First-principles data

According to PET-OMAD-S (machine-learned potential), Hg4ZnSe2Te3 [Imm2] (+4.5% shear strain between [001] and [010]) has a lowest optical phonon at the zone centre (negative if imaginary) of 13.82 cm⁻¹.